| crystal | symmetry | system | method | remark | result |
|---|---|---|---|---|---|
| FeIn₃O₁₀Ti₂ (101) surface | P2₁ | O-terminated, with 2 O beneath, from the bulk band edges | r²SCAN+U | - | CBM depth below vacuum 4.2 eV |
| PbIBr | Pnma | Te on I's site | r²SCAN+rVV10 with HSE06 band edges | further charges may be stable | emission FWHM at 300 K for electron capture in charge state 0 0.43 eV |